Simulation summary

According to HSE06 hybrid DFT, Hf on Al's site next to Hf on Al's site in alpha-Al2O3 (space group R-3c) (charge +1, spin 1/2, about D3 symmetry, nucleus: O with 3 Al at 1.85 to 2.00 Å and 1 Hf at 2.01 Å, 2.01 Å from the atom with the most spin, mean of 6 alike) has a ¹⁷O principal hyperfine coupling constant (smallest in magnitude) of 0.96 MHz, a principal component of A(¹⁷O) with the second-largest magnitude of 1.14 MHz, a ¹⁷O principal hyperfine coupling constant (largest in magnitude) of -4.92 MHz and a core-polarization contribution to the ¹⁷O isotropic hyperfine coupling constant of 0.94 MHz.
At the HSE06 hybrid DFT level, substitutional zirconium on the hafnium site adjacent to copper at an interstitial site in baddeleyite-type hafnium oxide (charge +2, spin 1/2, about C1 symmetry, nucleus: O with 1 Cu at 1.90 Å and 3 Hf at 2.14 to 2.20 Å, 1.9 Å from the atom with the most spin, the lower in isotropic coupling's size of 2 such) shows a ¹⁷O principal hyperfine coupling constant (smallest in magnitude) of -15.8 MHz, a principal component of A(¹⁷O) with the second-largest magnitude of -15.8 MHz, a ¹⁷O principal hyperfine coupling constant (largest in magnitude) of -65.7 MHz and a core-polarization contribution to the ¹⁷O isotropic hyperfine coupling constant of 13.2 MHz.
At the HSE06 hybrid DFT level, Tc on Ge's site in rutile GeO2 (space group P42/mnm) (charge 0, spin 3/2, about D2h symmetry, nucleus: O with 2 Ge at 1.86 Å and 1 Tc at 1.98 Å, 1.98 Å from the atom with the most spin, mean of 2 alike) shows a ¹⁷O principal hyperfine coupling constant (smallest in magnitude) of -3.12 MHz, a principal component of A(¹⁷O) with the second-largest magnitude of 3.45 MHz, a ¹⁷O principal hyperfine coupling constant (largest in magnitude) of 5.15 MHz and a core-polarization contribution to the ¹⁷O isotropic hyperfine coupling constant of 1.91 MHz.
According to HSE06 hybrid DFT, substitutional lithium on the gallium site adjacent to substitutional titanium on the gallium site in monoclinic gallium oxide (charge +2, spin 3/2, on the Ga site with 4 O at a mean 1.84 Å and the Ga site with 6 O at a mean 2.00 Å, about Cs symmetry, nucleus: O with 1 Li at 1.93 Å and 2 Ga at 2.03 Å, with the most spin) (remark: the ground state is unsure) has a ¹⁷O principal hyperfine coupling constant (smallest in magnitude) of 28.4 MHz, a principal component of A(¹⁷O) with the second-largest magnitude of 28.5 MHz, a ¹⁷O principal hyperfine coupling constant (largest in magnitude) of -106 MHz and a core-polarization contribution to the ¹⁷O isotropic hyperfine coupling constant of 38.7 MHz.